DFT results

Compound & Symmetry & System & Functional & Remark & Result \\
\hline
ferroelectric orthorhombic hafnium oxide & - & interstitial O ($\mathrm{O_{i}}$), net spin moment: 1 μB for charge -1, 0 μB for charge -2 & r2SCAN & one charge is never the lowest (negative U); from an extrapolated curve; such barriers missed their lab check, and real ones can be far lower & Marcus electron-capture barrier, q = -1 1.00 eV; classical barrier for hole capture at charge state -2 (configuration-coordinate diagram) 0.00 eV; activation barrier for capture of a hole at charge -2, Marcus model 0.01 eV \\
(11-20) surface of GaN, otherwise clean & - & reaction N2H4(g) + H* → N2H3* + H2(g) (exchange with a surface group; the molecule's H atom bonds to the surface group's H atom, and the rest of the molecule stays on the surface) at a surface Ga atom, simulation box cross-sectional area: 1.14 nm2 & r2SCAN+rVV10 & not checked against measurements & ΔE‡ relative to the adsorbed reactants 1.70 eV; relative energy of the TS (separated reactants = 0) -0.36 eV; reverse barrier from the adsorbed products 0.57 eV \\
Al vacancy near the SiO$_{2}$/Al$_{0.25}$Ga$_{0.75}$N interface, polar faces of Al$_{0.25}$Ga$_{0.75}$N & - & distance into Al$_{0.25}$Ga$_{0.75}$N from interface 1 of 5.9 Å, interface 1 being the metal-polar (0001) face of Al$_{0.25}$Ga$_{0.75}$N against SiO$_{2}$, neighbours 4 N & r2SCAN & one site in one model; not converged with the cell's size; an unsure charge correction; the same calculation in HSE06 missed its lab check & -1/-2 CTL relative to the Al$_{0.25}$Ga$_{0.75}$N VBM 1.15 eV; -2/-3 CTL relative to the Al$_{0.25}$Ga$_{0.75}$N VBM 1.66 eV \\
uncovered (111) face of CoSi$_{2}$ with a terminal silicon–cobalt–silicon trilayer & - & O atom (bonded to H and C, and to Si of the surface) of intact adsorbed tBuOH, surface concentration Γ = 0.91 nm⁻² & r2SCAN ΔSCF on r2SCAN+rVV10 geometries & not checked against measurements & core-level O 1s binding-energy shift (relative to O bonded to H and C in gaseous tBuOH, after adding the adsorbate-free surface's work function) 0.45 eV; initial-state part of the O 1s shift (relative to O bonded to H and C in gaseous tBuOH, after adding the adsorbate-free surface's work function) 3.60 eV; final-state (screening) part of the O 1s shift (relative to O bonded to H and C in gaseous tBuOH, after adding the adsorbate-free surface's work function) -3.15 eV \\
c-indium oxide & - & vacancy–vacancy complex ($\mathrm{V_{In}}$–$\mathrm{V_{O}}$), In site, CN = 6 (O), d$_{avg}$ = 2.19 Å, M = 1 μB (q = +2), 0 μB (q = +1) & DD-r2SCAN & one charge is never the lowest (negative U); the host also self-traps holes; from an extrapolated curve; such barriers missed their lab check, and real ones can be far lower & classical barrier for hole capture at charge state +1 (configuration-coordinate diagram) 0.07 eV \\
rhombohedral perovskite lanthanum aluminate & - & Si–vacancy complex ($\mathrm{Si_{Al}}$–$\mathrm{V_{O}}$), lowest-energy configuration for each charge state & DD-r2SCAN & rough, as the host's stress is far from linear; the pair may not be bound; not checked against measurements & pressure coefficient of the energy separation from the VBM up to the (+2/+1) level -10 meV/GPa; pressure dependence of the (+2/+1) level depth below E$_{C}$, d(E$_{C}$ − E$_{T}$)/dP 2 meV/GPa \\
clean a-Al$_{2}$O$_{3}$ slab & - & Cl atom (bonded to Al of the surface) of reacted BCl3 (split into BCl2 (on Al and O) and Cl (on Al)), surface concentration Γ = 0.90 nm⁻² & r2SCAN on r2SCAN+rVV10 geometries & one small patch, and a learned potential made the glass; other products may be lower & Q$_{Bader}$ of Cl (ground state) -0.80 e; final-state Bader charge of Cl, including the core-hole charge 0.00 e; extra electrons in the adsorbate's Bader volumes with the core hole relative to the ground state (overestimate of charge transfer) 0.16 \\
WO3 & P21/c & interstitial As & r2SCAN with HSE06 band edges & a lower state may be missing; a charge may not be stable; an unsure finite-size correction; the host's gap is unsure & charge-state transition level (+5/+3) referenced to the VBM 1.37 eV; charge-state transition level (+5/+3) under the CBM 1.73 eV \\
MoOF$_{4}$(ads) → MoOF$_{3}$(ads) + F(ads) on Mo(110) at a Si precoverage of 10.7 nm⁻² & - & slab area 1.12 × 10⁻¹⁴ cm² per cell & r2SCAN+rVV10//rev-vdW-DF2 & the same calculation in rev-vdW-DF2 missed its lab check on clean surfaces' barriers & E$_{TS}$ − E$_{IS}$, with the adsorbed reactant as initial state 0.15 eV; apparent activation energy relative to the gas-phase reactant -1.06 eV \\
Ti_Cu substitutional defect at the coincidence interface of θ-CuAl$_{2}$(001) terminated by Al and two graphene layers & - & 1.08 nm² per solute atom, 3:20 coincidence of surface unit cells, 15° in-plane rotation, strain in graphene of 3.5% and -0.4% & r2SCAN+rVV10 & the same calculation in r2SCAN missed its lab check; an idealized interface, with no sites tried inside the graphene; may depend strongly on the coverage & free-surface minus interface segregation energy per solute atom (Rice-Wang, negative = embrittling), with the solute on the CuAl$_{2}$ fracture surface -0.13 eV; change in work of separation per unit area, solute on the CuAl$_{2}$ fracture surface -0.02 J/m2 \\
substitutional P at the Si site 3.4 Å below the Si/Ti-terminated TiSi(210) surface & - & in the b < c < a setting & rev-vdW-DF2 & - & P z-coordinate relative to the top atoms of the clean slab (positive towards vacuum) -3.35 angstrom; Δr(P) relative to the lattice site 0.00 angstrom; d$_{min}$(P–Si) 2.42 angstrom; d$_{min}$(P–Ti) 2.45 angstrom; atoms-in-molecules (AIM) charge of phosphorus -1.64 e; Δr$_{max}$ (host atoms) 0.06 angstrom \\
Ir(111) with no preadsorbed species & - & band of the C-H stretch of CH bonded to two C and Ir (the higher in wavenumber of 2 such; 4 modes per cell) at the reacting site before the step C5H5* + H* → CpH (earlier: CpH dissociates at a bond to H), computational cell 1.0 nm² in area & PBEsol & not checked against measurements & surface-normal component of the infrared intensity per cell 0.4 km/mol \\
amorphous indium gallium oxide with an atomic In:Ga ratio of 1:5 & - & In atom (bonded to 5 O at 2.13 to 2.20 Å), quenched sample no. 8, free of defects & r2SCAN & such values missed their lab check, which had only other elements; a learned potential made the glass & C_Q(¹¹⁵In) 235 MHz; quadrupolar asymmetry parameter η$_{Q}$ 0.89 \\
4H-silicon carbide & P6$_{3}$mc & Al–Si complex ($\mathrm{Al_{Si}}$–$\mathrm{Si_{C}}$), on the quasi-cubic site of C and the quasi-cubic site of Si, net spin 1 μB at charge 0 and 0 μB at charge -1 & r2SCAN & the pair isn't bound at some charges; from an extrapolated curve; such barriers missed their lab check, and real ones can be far lower & classical barrier for hole capture at charge state -1 (configuration-coordinate diagram) 0.47 eV \\
In2O3 (Ia-3) with Si on 1.56% of the In sites (4.8×10²⁰ cm⁻³) & - & periodic array of neutral dopants, site beside 6 O, at the undoped r2SCAN lattice, site symmetry -3, no spin-orbit coupling & TASK on r2SCAN geometries & not checked against measurements; another form is close in energy, and other methods may prefer it & impurity scattering potential for electrons (rms matrix element times cell volume) at q = 0.54 Å⁻¹ and 0.99 eV from the conduction band edge 7 eV Å³ \\
In$_{2}$O$_{3}$ (space group Ia-3) with 4.17% of the O atoms replaced by Br (1.9×10²¹ cm⁻³) & - & periodically repeated neutral dopants, lattice constants fixed at the undoped r2SCAN values & r2SCAN & the same calculation in HSE06 missed its lab check & SOC-induced change in the optical effective mass (undoped host, rigid-band approximation, same electron concentration) 0.0 % \\
Rh atom inserted into amorphous Y$_{2}$Si$_{2}$O$_{7}$ & - & q = +1, ensemble mean over amorphous models, lowest-energy site in each & r2SCAN & this method missed its lab check; a learned potential made the glass & minimum interatomic distance to Rh 2.04 angstrom \\
B diffusion along the (11-23)[1-100] symmetric tilt grain boundary in hcp Ru & - & - & r2SCAN & this method missed its lab check & substitutional B energy relative to the most stable B site there 1.30 eV; relative energy of interstitial B, referenced to the most stable B state there 0.00 eV \\
(0001) face of β-Si$_{3}$N$_{4}$ bearing 6.0 NH$_{2}$ and 6.0 NH per 100 Å² & - & reaction N-H* + Mg(EtCp)2 → N-Mg(EtCp)* + EtCpH (first ligand exchange), simulation box cross-sectional area: 1.50 nm2 & HSE06-D3(BJ)//r2SCAN+rVV10 & r2SCAN+rVV10 missed its lab check on barriers; includes a rearrangement after desorption & overall activation energy (maximum energy increase from any state to any later state, including desorption) 1.36 eV \\
CoCl$_{2}$ on Al/Co-terminated CoAl(110) in the presence of preadsorbed chlorine (6.6 × 10¹⁴ atoms/cm²) & - & slab area 0.91 × 10⁻¹⁴ cm² per cell & rev-vdW-DF2 & - & shortest bond from adsorbate Co to surface Co 2.23 angstrom; closest Co(ads)–Al(surf) contact 2.46 angstrom; closest Cl(ads)–Co(surf) contact 2.32 angstrom; length of the longest Co-Cl bond within the adsorbed species 2.24 angstrom \\
GaAlAs$_{2}$:Zn (P-4m2, [Zn] = 3.4×10²⁰ cm⁻³, 3.12% of Al sites) & - & atomically ordered alloy, neutral dopants on a regular lattice, r2SCAN cell of the dopant-free crystal, SOC off & r2SCAN & the same calculation in HSE06 missed its lab check & optical effective mass along c of the undoped host in the rigid-band approximation at the same hole concentration 0.465 mₑ; hole optical effective mass perpendicular to c from the rigid bands of the pristine host at equal carrier density 0.469 mₑ \\
monoclinic gallium oxide & - & Si–Ti complex ($\mathrm{Si_{Ga}}$–$\mathrm{Ti_{Ga}}$), charge +1, spin 1/2, on the Ga site with 4 O at a mean 1.84 Å and the Ga site with 6 O at a mean 2.00 Å, about Cs symmetry, nucleus: Ga with 6 O at 1.93 to 2.08 Å, 3.07 Å from the atom with the most spin, mean of 2 alike & DD-PBE0 on HSE06 geometries & - & ⁶⁹Ga quadrupole coupling constant -7.73 MHz; atomic spin population (Voronoi partitioning) 0.006 electrons \\
aqueous [Au(C5H7O2)(OH)(H2O)2]⁺ & - & square planar, singlet, ligand bound by 1 C; ligand, in any protonation state: acetylacetonate & B3LYP-D4/C-PCM with 12 explicit outer waters & - & mean length of the bonds between Au and ligand C 2.084 angstrom; d$_{avg}$(Au–OH) 1.969 angstrom; average Au–OH₂ bond length 2.101 angstrom; count of donated hydrogen bonds to outer-sphere water 6; number of solute–outer water hydrogen bonds with the solute as acceptor 3 \\
amorphous In-Ga-Zn oxide (In:Ga:Zn = 2:1:1) & - & Ga atom (bonded to 4 O; 3.37 Å from the defect) at an O vacancy holding one H (charge -1; as H on metal; the missing O was bonded to 3 In and 1 Zn; nearest metals Zn at 1.7 Å, In at 1.9 Å, In at 2.0 Å, In at 2.4 Å and Ga at 3.7 Å) & LAK on r2SCAN geometries & such values missed their lab check; a learned potential made the glass; it may ionize in a larger cell; metals trap two of the electrons, and in HSE06 such forms are almost never as stable as charge +1 & nuclear quadrupole coupling constant C_Q of ⁷¹Ga 20.1 MHz \\
amorphous Ga-Zn oxide (Ga:Zn = 5:1) & - & Ga atom (with a share of the trapped electrons; neighbours O at 1.95, 1.97, 2.09 and 2.24 Å; nearest metal Zn at 2.34 Å; 3.68 Å from the defect) at interstitial H (charge -1; as a hydroxyl; nearest metals Zn at 2.5 Å, Ga at 2.5 Å, Zn at 2.6 Å, Ga at 2.8 Å and Ga at 3.0 Å) & r2SCAN ΔSCF & not checked against measurements; a learned potential made the glass; metals trap two of the electrons; without the cell's charged background, about 0.2 eV higher per unit of positive charge & Ga 2p binding energy relative to the average for gallium in the defect-free film -1.08 eV \\
hexagonal lanthanum oxide & - & Al–Y complex ($\mathrm{Al_{La}}$–$\mathrm{Y_{La}}$), charge +1, spin 1/2, about C1 symmetry, nucleus: La with 7 O at 2.33 to 3.17 Å, 3.17 Å from the atom with the most spin & PBEsol on HSE06 geometries & a lower, rearranged state exists; the isotropic part lacks core polarization & A$_{iso}$(¹³⁹La) -9.39 MHz; b(¹³⁹La) (A∥ = a$_{iso}$ + 2b) 2.10 MHz \\
Te at the Cu/β-Si$_{3}$N$_{4}$ coincidence phase boundary, (111) plane of Cu against (0001) plane of β-Si$_{3}$N$_{4}$ & - & solute occupying the most open Cu site, one per 0.50 nm², surface cells matched 9:1, rotated by 0°, Si$_{3}$N$_{4}$ strained -0.3% and -0.3% & r2SCAN & not checked against measurements; an idealized interface, with no sites tried inside the Si3N4 & segregation energy ΔE$_{seg}$ from a bulk Cu substitutional site (negative if bound) -0.95 eV \\
C & Fd-3m & Al on C's site next to interstitial C, charge -2, Cs symmetry, local vibrational mode: the 5th highest of 5 found about its light atoms, mostly of atoms other than the defect's C & r2SCAN & the defect has a further local mode, which wasn't calculated & change in harmonic wavenumber when the defect's carbon-12 atom is replaced by carbon-13 -2.1 cm^-1 \\
hafnium silicate & I4$_{1}$/amd & Al–Ti complex ($\mathrm{Al_{Si}}$–$\mathrm{Ti_{Hf}}$), charge +1, spin 1, about C1 symmetry, nucleus: Al with 4 O at 1.69 to 1.80 Å, part of the defect, 1.8 Å from the atom with the most spin & HSE06 & the isotropic part lacks core polarization & smallest-magnitude principal component of A(²⁷Al) -19.8 MHz; principal ²⁷Al hyperfine coupling of second-largest magnitude -21.5 MHz; ²⁷Al principal hyperfine constant A$_{ii}$ (largest in magnitude) -22.4 MHz \\
amorphous gallium zinc oxide with an atomic Ga:Zn ratio of 1:1 & - & Ga atom (bonded to 4 O and 1 H; to 4 O without the defect; 1.76 Å from the defect) at interstitial H (charge -1; as H on metal; nearest metals Zn at 1.7 Å, Ga at 1.8 Å, Zn at 2.6 Å, Ga at 2.7 Å and Zn at 2.7 Å) & r2SCAN & not checked against measurements; a learned potential made the glass; usually not the lowest form at this charge; without the cell's charged background, about 0.2 eV higher per unit of positive charge; with the core hole its sign may differ & initial-state Ga 1s core-level shift (CLS) from the mean Ga binding energy in the defect-free film 0.21 eV; ΔE$_{B}$(Ga 1s, initial state) with respect to the same site in the defect-free cell -0.48 eV \\
hydrogen interstitial (H_i) in a-In-Ga-Mg-O with In:Ga:Mg = 1:1:1 & - & mean value over the sites & r2SCAN & a learned potential made the glass; not checked against measurements & lowest one-hop O–O proton transfer barrier, q = +1 0.70 eV \\
amorphous-phase ZrF$_{4}$ & - & reaction Zr* + 4 F* + 2 Ga(NMe2)3(g) → Zr vacancy + ZrF2(NMe2)2(g) + 2 GaF(NMe2)2(g) at a top Zr atom (originally bonded to 6 F), periodic surface cell, 1.39 nm² in area & rev-vdW-DF2//r2SCAN+rVV10 & r2SCAN+rVV10 missed its lab check on which materials etch; one site of one small amorphous model & total reaction energy per atom removed 3.23 eV \\